- the gas-phase dissociation MoO2(NMe2)2⁺ → MoO(NMe2)2⁺ + O: ωB97M-V//ωB97X-D3(BJ) (remark: not checked against measurements) E_diss at 0 K 4.86 eV